{"formula": "quartz (SiO2)", "sg": "P3221", "case": "complex of gallium incorporated on the silicon sublattice and arsenic incorporated on the silicon sublattice, charge 0, atom: Ga with 4 O at 1.79 to 1.89 Å, part of the defect", "xc": "r²SCAN", "net Bader charge on Ga in the ground state [e]": 2.00}
{"formula": "monoclinic Hf0.5Zr0.5O2 (P21/c)", "case": "clamped to the polar phase's (111) plane at -1% biaxial strain, in its own lowest orientation, one quasi-random Hf16Zr16O64 cell", "xc": "r²SCAN+rVV10", "remark": "not checked against measurements; the monoclinic phase is strongly distorted", "average clamped static dielectric constant": 22.5, "strain-clamped static permittivity along the film normal, long axis at ~55° and twofold axis at ~55° to the normal, normal within its acute angle": 20.8, "orientationally averaged ε_∞": 4.71, "lowest principal static κ at fixed strain": 15.7, "intermediate principal value of the clamped static dielectric tensor": 22.0, "greatest principal value of the static relative permittivity tensor at zero strain change": 29.9}
{"formula": "pristine Mo(110) compared with an amorphous Si3N4 surface carrying 4.3 NH2 and 4.3 NH groups per nm²", "case": "initial uptake of bis(acetylacetonato)dioxomolybdenum after the inhibitor acetic acid (100 Pa; a layer with a one-molecule gap in each cell wherever it stays), precursor at 10 Pa", "xc": "transition-state theory on optB88-vdW//r²SCAN+rVV10 (no better than guessing on published processes)", "remark": "r2SCAN+rVV10 missed its lab check on sticking probabilities; first steps on ideal surfaces, not a film's selectivity; one patch of a glass that a learned potential made; the limits are for a further step that takes 1 s or no time; the slab has a lower form; this approach missed its lab check on selectivity; uptake on Si3N4 may be too low", "lower bound on log10 of the ratio of uptake rates, Mo(110) to Si3N4, at 150 °C": 0.0, "orders of magnitude by which uptake on Mo(110) is faster than on Si3N4 at 150 °C, upper limit": 10.2}
{"formula": "wurtzite-type GaN", "case": "stress-free", "xc": "GGA-PBEsol", "static k value perpendicular to the c-axis at fixed strain": 10.11, "static dielectric constant along c at fixed strain": 11.19}
{"formula": "polar orthorhombic (Pca21) ZrO2 with Zn on 3.12% of the cation sites and compensating vacancies on 1.56% of the O sites", "case": "stress-free, one quasi-random Zr31ZnO63 cell", "xc": "HSE", "remark": "not checked against measurements", "orientationally averaged ε_∞": 4.63}
{"formula": "Cu", "sg": "Fm-3m", "case": "hop of a single Ti impurity into an adjacent Cu vacancy, 2.53 Å jump with fractional vector 0, 0.5, 0.5", "xc": "r²SCAN", "remark": "not checked against measurements", "migration energy E_m [eV]": 0.43}
{"formula": "gas-phase dissociation GeMe(OH)2 → GeMe(OH) + OH", "xc": "B2GP-PLYP-D3(BJ)//ωB97X-D3(BJ)", "remark": "not checked against measurements", "bond dissociation energy (BDE) at 0 K [eV]": 2.75}
{"formula": "TiSi2", "sg": "Fddd", "case": "P_i migration, at rest P takes a site of Si and pushes that atom out, with a the shortest axis and c the longest, in the fastest direction, along [100]", "xc": "PBEsol + harmonic transition-state theory on rescaled r²SCAN geometries and vibrations", "remark": "not checked against measurements; a lower, broken-up form of the interstitial isn't counted; one saddle of the network is mostly a move of host atoms, with an assumed prefactor; an unconverged hop may be higher; the path seems to pass a lower site, so the real barrier is higher; most of the impurity would be trapped at vacancies, so a measured diffusivity would be lower", "log10 of the diffusion coefficient in m²/s at 100 °C": -10.1, "log10 of the diffusion coefficient in m²/s at 400 °C": -9.2, "log10 of the diffusion coefficient in m²/s at 800 °C": -8.8, "activation energy for diffusion from the Arrhenius slope at 400 °C [eV]": 0.14, "log10 of the diffusion pre-exponential factor D_0 (m²/s) at 400 °C": -8.1}
{"formula": "amorphous In-Ga-Zn-O (In:Ga:Zn = 1:2:1)", "case": "O atom (bonded to 3 Ga; 2.98 Å from the defect) at an O vacancy (charge 0; the missing O was bonded to 2 Ga and 1 Zn; nearest metals Ga at 1.5 Å, Ga at 1.6 Å, Zn at 2.1 Å, Zn at 3.4 Å and Ga at 3.5 Å)", "xc": "r²SCAN", "remark": "such values missed their lab check; a learned potential made the glass", "oxygen-17 quadrupolar coupling C_Q [MHz]": 4.38, "quadrupole asymmetry parameter η": 0.32}
{"formula": "hydroxylated alpha-Al2O3 (0001) surface with 15.3 bridging OH groups per square nanometre", "case": "reaction O-H* + SiPh(OMe)3 → O-SiPh(OMe)2* + MeOH (first ligand exchange), 1.37 nm² cell", "xc": "HSE06-D3(BJ)//r²SCAN+rVV10", "remark": "not checked against measurements", "adsorption energy of the reactant before it reacts (negative values mean binding) [eV]": -1.26, "energy change on going from the separated reactants to the separated products [eV]": -0.76, "ΔE_rxn from the separated reactants to the separated products, at the most favourable site found [eV]": -0.95, "energy of the adsorbed products relative to the separated reactants, before desorption [eV]": -1.53, "energy required to desorb the gaseous product [eV]": 0.78}
{"formula": "amorphous In-Ga-Zn-O (In:Ga:Zn = 2:1:1)", "case": "O atom (neighbours Ga at 1.82 Å (which has 4 O), Zn at 1.88 Å (4 O), Zn at 2.01 Å (4 O), Ga at 2.22 Å (5 O); 3.53 Å from the defect) at an O vacancy (charge +2; the missing O was bonded to 2 In and 2 Zn; nearest metals Zn at 1.8 Å, Zn at 2.1 Å, In at 2.3 Å, In at 2.7 Å and Ga at 3.3 Å)", "xc": "LAK ΔSCF on r²SCAN geometries", "remark": "not checked against measurements; a learned potential made the glass; includes a lasting rearrangement of the glass; without the cell's charged background, about 0.2 eV higher per unit of positive charge", "O 1s chemical shift in binding energy, referenced to the average of all O sites in the defect-free film [eV]": 0.35}
{"formula": "polar orthorhombic (Pca21) Hf0.5Zr0.5O2 with Ti on 6.25% of the cation sites", "case": "(111) film at -1% biaxial strain, one quasi-random Hf15Zr15Ti2O64 cell, uniform polarization reversal with the polar and spacer layers swapping roles", "xc": "r²SCAN+rVV10", "remark": "this method missed its lab check; another path to the same state is lower; real films switch at far lower fields", "intrinsic coercive field for forward switching, from the steepest slope of the energy path [MV/cm]": 10.9, "intrinsic coercive field from max. dE/dP along the path, backward switching [MV/cm]": 10.5}
{"formula": "gas-phase reaction MoCl5Br → MoCl5 + Br", "xc": "CCSD(T)//PBE0-D3(BJ)", "bond dissociation enthalpy at 298 K [kJ mol⁻¹]": 56.7}
{"formula": "gaseous AlCl(OEt)", "case": "name: chloro(ethoxo)aluminium", "xc": "B2GP-PLYP-D3(BJ)//ωB97X-D3(BJ)", "remark": "not checked against measurements", "ionisation energy (vertical) [eV]": 8.51, "adiabatic ionisation potential (AIP) [eV]": 7.23, "EA_vert [eV]": 1.36, "electron affinity E(optimized neutral) − E(optimized anion) [eV]": 1.86, "anion vertical detachment energy [eV]": 2.37}
{"formula": "β-Si3N4(0001) with 6.0 NH2 and 6.0 NH per nm²", "case": "N atom (in Cl2H2NSi; bonded to 2 H and Si; donating an H bond to N) of the adsorbed product of the step N-SiCl3* + NH3 → N-SiCl2(NH2)* + HCl (earlier: SiCl4 binds at N-H and loses Cl as HCl), coverage 0.67 per nm²", "xc": "HSE06 ΔSCF on r²SCAN+rVV10 geometries", "remark": "not checked against measurements; the product may have lower forms", "ΔBE(N 1s) vs. gas-phase NH3 (reference N bonded to 3 H) [eV]": -2.88}
{"formula": "(Gd_Hf, V_O) defect pair at the 180° domain wall parallel to (010) in the polar orthorhombic Pca2₁ phase of HfO2", "case": "with the tetragonal pattern kept and the polar layers in register, charge +1, defect at (0, 0, 0) and (0.25, -0.25, -0.25) of the non-polar parent's cell, 3-fold O site, one defect per 53 Å² of wall", "xc": "LDA on r²SCAN+rVV10 geometries", "remark": "not checked against measurements; the defect's form is only metastable; uncorrected for its images' field, which can attract the wall; the defect changes its form as the wall passes", "energy difference between the two domains (absolute value) [eV]": 0.155}